Computed values

[DFT-HSE06] monoclinic Ti₃SrBa₂O₉ in Cm, substitutional Ca on the Ba site (Ca_Ba), 1 in 4: theoretical width of the largest electronic gap close to E_F = 3.450 eV, theoretical HOMO-LUMO gap = 3.450 eV
[DFT (LDA)] tetragonal FeHfGe in P4/nmm, (100) slab, 9.6 Å film: electronic DOS in a window of about ±0.2 eV centered on the Fermi energy = 0.837 states/eV per atom, spin polarisation near the Fermi level = -11.21 %, maximum atom-resolved spin moment = 1.143 μ_B
[DFT-r2SCAN] LaRh4Ge2 in P42/mnm: electronic DOS in a window of about ±0.4 eV centered on the Fermi energy = 0.650 states/eV per atom
[rVV10] HfTaTi2Se8 in Cm, neutral Se vacancy (site 4 of 8), 36-atom cell: electronic DOS in a window of about ±0.4 eV centered on the Fermi energy = 0.451 states/eV per atom
[DFT (LDA)] tetragonal PtTa₂ in I4/mcm, (100) slab, 12.7 Å film: work function Φ = 3.82 eV
[DFT-r2SCAN] rhombohedral In₂ScNaCl₆ in R3, substitutional Te on the Cl site (Te_Cl) (next to 1 Na and 1 Sc), 1 in 18: ΔV/V (per-atom volumes) = -0.365 %
[DFT-HSE06] CuAlSeTe in I212121, S substituting for Se, 1 in 8 (remark: doubtful: it includes the strain energy of another functional's geometry): substitution energy E_sub = -0.13 eV
[r²SCAN+D3(BJ)] triclinic Hf₄S₃Se₃Te₂ in P1: a = 3.753 Å, lattice parameter b = 6.497 Å, length of lattice vector c = 13.18 Å
[DFT-r2SCAN] monoclinic Ti₃C₂N in C2/m, substitutional Hf on the Ti site (Hf_Ti) (site 2 of 2), 1 in 15: a = 5.286 Å, lattice parameter b = 9.169 Å, length of lattice vector c = 3.052 Å, average distance from the impurity site to the 6 nearest atoms = 2.205 Å, ΔV/V (per-atom volumes) = 1.732 %
[DFT-PBEsol] orthorhombic IrLaGe₂ in Cmcm (remark: without LO-TO splitting): maximum zone-center phonon frequency (no LO-TO splitting) = 254 cm^-1
[HSEsol] cubic Rh₃CaO₄ in Pm3̄n, substitutional N on the O site (N_O), 1 in 16: electronic DOS in a window of about ±0.4 eV centered on the Fermi energy = 0.369 states/eV per atom
[N12] Pd2CuAl3 in P-3m1: electronic DOS in a window of about ±0.4 eV centered on the Fermi energy = 0.232 states/eV per atom
[DFT-HSE06] monoclinic magnesium sesquicarbide in C2/m: theoretical width of the largest electronic gap close to E_F = 2.356 eV, theoretical HOMO-LUMO gap = 2.356 eV
[DFT-r2SCAN] tetragonal CuSc₂Mg₂ in I4/mmm, (110) slab, 4.6 Å film: electronic DOS in a window of about ±0.2 eV centered on the Fermi energy = 0.908 states/eV per atom
[DFT-HSE06] hexagonal SnRhZr in P6̄2c, substitutional Bi on the Sn site (Bi_Sn), 1 in 12: electronic DOS in a window of about ±0.4 eV centered on the Fermi energy = 0.266 states/eV per atom
[MACE-MPA-0 (machine-learned potential)] Hf2ZrCo4Si4 in Immm, neutral H interstitial, 33-atom cell, from the pure elements: formation enthalpy = 0.10 eV
[DFT-r2SCAN] rhombohedral Ga₃Rh₄Sc in R3̄m: a = 4.321 Å, length of lattice vector c = 21.00 Å
[DFT-PBEsol] Nb14ZnSn in P4/mmm, neutral Nb vacancy (site 5 of 5), 32-atom cell, from the pure elements: formation enthalpy = 2.44 eV
[HSE06+D3(BJ)] trigonal Pd₂HfTe₆ in P3̄m1, substitutional Pt on the Pd site (Pt_Pd), 1 in 8: substitution energy E_sub = -0.30 eV
[DFT-HSE06] tetragonal InZrHf₂C in P4/mmm: electronic DOS in a window of about ±0.4 eV centered on the Fermi energy = 0.413 states/eV per atom
[DFT-r2SCAN] orthorhombic Ir₁₀Pd₂Sc₃La₆Sb₉ in C222, close pair: electronic DOS in a window of about ±0.4 eV centered on the Fermi energy = 0.618 states/eV per atom, energy of the pair relative to the two isolated defects = -0.062 eV
[DFT-HSE06] tetragonal VZn₂AcN₄ in I4̄2m, (100) slab, 5.3 Å film: EA = 3.80 eV
[r²SCAN+D3(BJ)-ATM+SOC] orthorhombic InAgAu₂Y₃Mg₂ in Amm2, (110) slab, 7.7 Å film: electronic DOS in a window of about ±0.2 eV centered on the Fermi energy = 0.699 states/eV per atom
[WC] tetragonal GaCo₄ in I4/m: electronic DOS in a window of about ±0.4 eV centered on the Fermi energy = 1.260 states/eV per atom, spin polarisation near the Fermi level = -53.07 %, maximum atom-resolved spin moment = 1.325 μ_B
[DFT-HSE06] rhombohedral V₃HfC₄ in R3̄m, neutral Hf antisite on the vanadium site (Hf_V) (site 2 of 2), 32-atom cell: electronic DOS in a window of about ±0.4 eV centered on the Fermi energy = 0.332 states/eV per atom
[DFT-PBEsol] tetragonal AlGa₄P₄As in I4̄m2: reciprocal of the direction-averaged inverse hole effective mass = 0.223 m0, Hill shear modulus = 49.38 GPa, VRH-averaged elastic modulus E = 123.4 GPa, elastic stiffness c11 = 157.4 GPa, elastic stiffness c12 = 30.19 GPa
[DFT (LDA)] monoclinic ordered Sn₀.₂₅Si₀.₂₅Ge₀.₅ in Pm, neutral Ge antisite on the Si site (Ge_Si) (next to 4 Ge), 32-atom cell, from the pure elements (remark: doubtful: it includes the strain energy of another functional's geometry): formation enthalpy = -0.14 eV
[SOGGA] alpha-potassium lutetium tungstate, neutral O vacancy (V_O) (site 2 of 4), 24-atom cell: total spin magnetic moment of the cell = 2 μ_B, maximum atom-resolved spin moment = 1.132 μ_B
[BEEF-vdW] triclinic ordered Sn₀.₂₅Si₀.₇₅ in P1: theoretical band gap = 0.78 eV
[DFT-PBEsol] rhombohedral Ga₂IrBa in R3̄m, (112̄0) slab, 4.3 Å film: electronic DOS in a window of about ±0.2 eV centered on the Fermi energy = 0.613 states/eV per atom
[DFT-HSE06] rhombohedral ZrVCN in R3̄m, (112̄0) slab, 7.7 Å film (remark: doubtful: it includes the strain energy of another functional's geometry): surface energy γ = 2.38 J m-2
[TPSS] Hf3SnO8 in P2 (remark: doubtful: it includes the strain energy of another functional's geometry): energy of mixing ΔE_mix (reference states: SnO₂ and HfO₂, both in space group Pbcn) = 9.107 meV atom⁻¹